1. ordered InBiS0.5Se0.5Te2 (Cm, monoclinic): r2SCAN (remark: doubtful: it includes the strain energy of another functional's geometry) enthalpy of mixing ΔH_mix from the Cm end members In4SSeTe4 and Bi4SSeTe4 11.86 meV atom⁻¹